DFT results

* Li2PbO3 (C2/c): r²SCAN highest phonon frequency 681 cm-1, highest longitudinal phonon frequency at gamma 681 cm-1, mean phonon frequency 296 cm-1, Debye temperature of the mean phonon frequency 567 K, widest phonon gap 0 cm-1, zero point energy 55.0 meV/atom
* CaSn(H2PO2)6 (R-3): r2SCAN+rVV10 highest phonon frequency 2492 cm-1, highest longitudinal phonon frequency at gamma 2492 cm-1, mean phonon frequency 805 cm-1, Debye temperature of the mean phonon frequency 1544 K, widest phonon gap 1212 cm-1, zero point energy 149.7 meV/atom
* VSe5 (Cmcm): r2SCAN+rVV10 (remark: may be too low, without LO-TO splitting) highest phonon frequency 341 cm-1
* Mg2SbN (P6_3/mmc): r²SCAN highest phonon frequency 629 cm-1, mean phonon frequency 284 cm-1, Debye temperature of the mean phonon frequency 544 K, widest phonon gap 13 cm-1, zero point energy 52.7 meV/atom, isochoric specific heat at 298 K 0.449 J/(g K)
* SrAs2O6 (P-31m): r²SCAN highest phonon frequency 779 cm-1, highest longitudinal phonon frequency at gamma 779 cm-1, mean phonon frequency 423 cm-1, Debye temperature of the mean phonon frequency 811 K, widest phonon gap 10 cm-1, zero point energy 78.6 meV/atom
* Sr2Ru2O7 (Fd-3m): r²SCAN (remark: has imaginary modes; may be too low, without LO-TO splitting) highest phonon frequency 701 cm-1
* eta-AuSn4 (Ccce): r²SCAN highest phonon frequency 137 cm-1, mean phonon frequency 83 cm-1, Debye temperature of the mean phonon frequency 158 K, widest phonon gap 0 cm-1, zero point energy 15.4 meV/atom, isochoric specific heat at 298 K 0.183 J/(g K)
* In2Cr2TiS6 (C2/m): r²SCAN (remark: has imaginary modes; may be too low, without LO-TO splitting) highest phonon frequency 367 cm-1